compound, space group, system, method, remark, result
the gas-phase dissociative electron attachment e⁻ + SO2F2 → SO2F⁻ + F, -, -, r2SCAN-D4//ωB97X-D3(BJ), not checked against measurements, 0 K thermochemical limit for the reaction 0.78 eV
single Mo atom adsorbed on a pseudomorphic Ru bilayer on Ir(111), -, -, PBEsol, not checked against measurements; the added element's arrangement is assumed, hopping barrier along the easiest diffusion direction 0.581 eV
an O vacancy holding two H in amorphous In-Ga-Zn oxide (In:Ga:Zn = 1:3:6), -, mean over sites, HISS + transition-state theory with r2SCAN prefactors, a learned potential made the glass; not checked against measurements, "lg of the lowest-barrier 2 metal–H → metal–H + hydroxyl rate in s⁻¹, 0 charge state, 100 °C -4.6; lg of the lowest-barrier 2 metal–H → metal–H + hydroxyl rate in s⁻¹, 0 charge state, 250 °C 0.4; lg of the lowest-barrier 2 metal–H → metal–H + hydroxyl rate in s⁻¹, 0 charge state, 400 °C 3.3"
zircon-type ZrSiO4, -, "point defect V_Si, charge -3, spin 1/2, about Cs symmetry, nucleus: O with 1 Si at 1.62 Å and 2 Zr at 2.27 to 2.28 Å, 2.23 Å from the atom with the most spin", r2SCAN on HSE06 geometries, this charge is never the stable one; in a test radical the isotropic part was over 25% off the all-electron value, ¹⁷O A_iso -79.1 MHz; ¹⁷O dipolar hyperfine coupling T (A∥ = a_iso + 2T) -14.3 MHz
"O substituting for N in a stack of amorphous HfO2 sandwiched between TiN(001) electrodes, with 5.2 nm⁻² of excess O", -, "in the electrode, 4.3 Å from interface 1, coordinated by 6 Ti, 8.6×10¹³ cm⁻²", PBEsol, one site in one model; only its sign was checked against measurements, electron barrier shift (positive for an increase in effective work function) -0.02 eV
Nb2O5 in the amorphous state, -, "reaction Nb-O + H2O → Nb-OH + H-O of one molecule with one Nb-O bond, single typical site: bond length 1.91 Å, Nb under attack with 5 O neighbors, departing O with 2 Nb neighbors and a bond angle of 151°", r2SCAN+rVV10, this method missed its lab check on reaction energies; a learned potential made the glass; other bonds change too; the search is unsure in glasses with a metal; the attacked bond doesn't fully break, "Gibbs energy of reaction ΔrG (25 °C, all partial pressures 1 bar) -0.01 eV; Gibbs energy of reaction ΔrG (400 °C, all partial pressures 1 bar) 0.62 eV; Gibbs energy of reaction ΔrG (900 °C, all partial pressures 1 bar) 1.43 eV"
InGaZnO4 in the amorphous state, -, "O atom (bonded to 1 Ga and 2 Zn; to 2 Ga and 2 Zn without the defect; 3.12 Å from the defect) at an O vacancy (charge 0; the missing O was bonded to 1 In, 1 Ga and 2 Zn; nearest metals Ga at 1.8 Å, In at 2.3 Å, Zn at 2.5 Å, Zn at 2.5 Å and Zn at 3.2 Å)", r2SCAN, not checked against measurements; a learned potential made the glass; with the core hole its sign may differ, "O 1s binding energy shift in the initial-state approximation, relative to the O mean in the pristine film -0.08 eV; initial-state O 1s core-level binding energy shift relative to the same atom in the defect-free structure -0.25 eV"
niobium monoarsenide, I4_1md, "unsupported (001) film with a thickness of 0.59 nm, made, 4 atomic planes, different top and bottom terminations (top: Nb), ordered array of 8.3 H adatoms per nm² on the upper surface", r2SCAN, "magnetic here, unlike the bulk, perhaps spuriously; functionals differ widely on its moments", largest local magnetic moment on any atom 0.54 μB; minimum local magnetic moment (negative if antiparallel to the largest) -0.02 μB; Σμ_i over all atoms in the 5-atom cell 0.59 μB
the gas-phase dissociation CF3C≡CF⁺ → CF3CC + F⁺, -, parent molecule: tetrafluoropropyne, ωB97M-V//ωB97X-D3(BJ), not checked against measurements, energy change on dissociation at 0 K 11.77 eV
BP, F-43m, "slip by 1/2[110] on (001), between atomic planes 1.13 Å apart", HSE06 on r2SCAN geometries, not checked against measurements, unstable stacking fault energy γ_usf with relaxation only normal to the slip plane 6607 mJ/m²
bare Cu(111), -, "reaction Ru(dmbd)(CO)3 → Ru(dmbd)(CO)2* + CO* (Ru(dmbd)(CO)3 = tricarbonyl(2,3-dimethylbutadiene)ruthenium) at a full inhibitor layer of 3-hexyne (bound by hexyne → C6H9* + ½ H2; 2.7 per nm²), less one molecule per cell,, 1.48 nm² cell", r2SCAN+rVV10, "the inhibitors move aside, over an unknown barrier", reacting Ru-C distance at the transition state 2.39 angstrom; reacting Ru-Cu distance at the transition state 2.68 angstrom; reacting C-Cu distance at the transition state 1.91 angstrom
reaction Ti(CH3CH(CH3)O)3N* → Ti(CH3CH(CH3)O)2N* + CH3CH(CH3)O* on N/Ti-terminated TiN(100), -, -, harmonic transition-state theory on optB88-vdW//rev-vdW-DF2, the same calculation in rev-vdW-DF2 missed its lab check on barriers, log10 of the forward rate coefficient in s⁻¹ at 200 °C 1.1; log10 of the forward rate coefficient in s⁻¹ at 300 °C 3.2; log10 of the forward rate coefficient in s⁻¹ at 400 °C 4.6; base-10 logarithm of the per-site reverse rate constant in s⁻¹ at 300 °C and unit coverages 8.6
Zr(OH)2⁻ formation by electron attachment to gas-phase ZrCl(OH)2 with loss of a neutral chlorine atom, -, -, B2GP-PLYP-D3(BJ)//ωB97X-D3(BJ), not checked against measurements, 0 K thermochemical limit for the reaction 4.91 eV
CH3 adsorbed on Al-terminated Al3Ta(110), -, -, detailed balance with unit sticking on r2SCAN+rVV10//rev-vdW-DF2, the same calculation in rev-vdW-DF2 missed its lab check on binding energies, log₁₀ of the desorption rate coefficient in s⁻¹ at 200 °C -4.1; log₁₀ of the desorption rate coefficient in s⁻¹ at 300 °C -0.8; log₁₀ of the desorption rate coefficient in s⁻¹ at 400 °C 1.5
"polar orthorhombic (Pca21) Hf0.5Zr0.5O2 with Y on 3.12% of the cation sites, Gd on 3.12% of the cation sites and compensating vacancies on 1.56% of the O sites", -, "stress-free, one quasi-random Hf15Zr15YGdO63 cell", r2SCAN+rVV10, -, average Born effective charge of Y 3.99 e; average Born effective charge of Hf 5.22 e; average Born effective charge of Zr 5.29 e; average Born effective charge of Gd 4.02 e; average Born effective charge of O -2.63 e
amorphous SiO2 with 4.1 OH per nm², -, "C atom (in C3H8ClOSi; bonded to 2 H and 2 C) of the adsorbed product of the step O-Si(nPr)Cl2* + H2O → O-Si(nPr)Cl(OH)* + HCl (earlier: Si(nPr)Cl3 binds at O-H and loses Cl as HCl), coverage 0.69 per nm²", PBEsol ΔSCF on r2SCAN+rVV10 geometries, "its lab check passed, but had no case like this; one small patch, and a learned potential made the glass; the surface is metastable, as it has a lower form; the product may have lower forms", C 1s core-electron binding energy (CEBE) from the adsorbate-free substrate's vacuum level on a scale anchored to one measured line 290.36 eV